Simulation summary

[DFT (PBEsol)] TiSe2 (titanium selenide), Sb_{Ti} defect in a sheet, under +3% of biaxial strain in its plane, 25% Sb: thickness between the outermost atoms = 3.128 angstrom, average distance from the dopant site to its 6 nearest neighbors = 2.682 angstrom, relative variation of the area per atom = 0.000 %
[HSE06@PBE] CdSe (cadmium selenide), (110) thin film, about 9 Å thick: E_vac − E_CBM = 4.10 eV
[rev-vdW-DF2] PbSnO2 (lead tin oxide) (space group Imma): calculated largest eigenvalue gap in the neighborhood of the Fermi level = 0.610 eV, calculated E_gap (HOMO-LUMO) = 0.610 eV
[DFT (r2SCAN)] YSn3 intermetallic (space group Pm-3m), (111) slab, 5.3 Å film (remark: doubtful: it includes the strain energy of another functional's geometry): surface formation energy = 0.48 J m-2
[DFT (LDA)] Ge2STe (space group Cm): cell volume per atom = 22.5 Å3/atom
[DFT (r2SCAN)] HfWO4 (hafnium tungsten oxide), (010) thin film, about 10 Å thick ({110} on the underlying tetragonal axes): density of states within about 0.2 eV of the Fermi energy = 0.653 states/eV per atom
[DFT (PBEsol)] BaCP2 (space group R-3m), (10-10) surface, 6.0 Å film: E_vac − E_CBM = 3.50 eV
[DFT (LDA)] YAlN2 (yttrium aluminum nitride) (space group R3m), (11-20) slab, 3.4 Å film (remark: doubtful: it includes the strain energy of another functional's geometry): surface formation energy = 1.08 J m-2
[SevenNet-0 (machine-learned potential)] In4AlN2Sb3 (space group Cm), Se_{Sb} defect (next to 4 In), 1 in 9: energy of substitution = -1.47 eV
[DFT (LDA)] HfVSi (hafnium vanadium silicide) (space group P4/nmm), (100) slab, 9.1 Å film (remark: doubtful: it includes the strain energy of another functional's geometry): surface formation energy = 2.94 J m-2
[DFT (PBEsol)] Ta3Nb4VN8 (space group Cm): enthalpy of formation = -1.32 eV atom⁻¹
[DFT (LDA)] beta-TiCl3, V_{Ti}^{0} defect, 24-atom cell, Ti-rich (remark: doubtful: it includes the strain energy of another functional's geometry): E_f = 2.88 eV
[DFT (PBEsol)] Li2AgP (space group P63/mmc), (0001) surface, 19.0 Å film: density of states within about 0.2 eV of the Fermi energy = 0.075 states/eV per atom
[DFT (PBE)] InBi intermetallic (space group P4/nmm), (001) slab, 20.1 Å film: WF = 4.29 eV
[PBE+D3(BJ)] Sn3S2Se4 (space group C2/m): cell volume per atom = 24.5 Å3/atom
[DFT (PBEsol)] Janus SnSSe, two-dimensional structure, 3 layers (remark: doubtful): E_vac − E_CBM = 5.75 eV
[DFT (PBE)] alpha-Ge3N4, C_{N} defect (site 3 of 4), 1 in 16 (remark: doubtful): calculated largest eigenvalue gap in the neighborhood of the Fermi level = 0.484 eV
[DFT (PBE)] Ga5AlN6 (gallium aluminum nitride) (space group P31m): enthalpy of formation = -0.60 eV atom⁻¹
[PBE+D3(BJ)] Al2SeS (space group R3m), neutral Al vacancy (site 1 of 4), 32-atom cell: average outward displacement of the defect's nearest neighbors = -0.678 angstrom, maximum host-atom displacement Δr_max = 1.245 angstrom
[DFT (PBE)] PbSnSe2 (lead tin selenide) (space group R-3m), (11-20) slab, 4.3 Å film: E_vac − E_CBM = 3.41 eV
[DFT (PBE)] BaSrLiReO6 (space group F-43m), W_{Re} defect, 1 in 4: cell parameter a = 8.089 angstrom, average distance from the dopant site to its 6 nearest neighbors = 1.939 angstrom, change in average atomic volume = 0.536 %
[DFT (PBE)] Al7P3Sb3As (space group P1) (remark: doubtful): CBM effective mass = 0.33 mₑ
[DFT (PBEsol)] GaAl2PAs2 (space group P3m1), (11-20) slab, 4.0 Å film: surface formation energy = 0.67 J m-2
[DFT (LDA)] RhSn (space group P213): cell parameter a = 5.094 angstrom, volumetric mass density = 11.13 g/cm3, mean nearest-neighbour (NN) spacing = 2.666 angstrom, separation of the closest pair of atoms = 2.666 angstrom; vs expt.: a = 5.13 Å (FeSi type)